DFT results

Compound & Functional & Remark & Si-Cl distance in the transition state (breaking bond) [Å] & Magnitude of the transition state's imaginary frequency (rigid slab) [cm-1] & Net Bader charge on the adsorbate in the transition state [e] & Zero-point correction to the forward barrier [eV] \\
\hline
dissociation of adsorbed SiClCH3 into adsorbed SiCH3 and Cl on Ni/Si-terminated NiSi(010) (b < a < c setting) & rev-vdW-DF2 & the surface itself rearranges; the barrier may be too low, as DFT didn't follow the whole path & 3.03 & 53 & -0.04 & -0.02 \\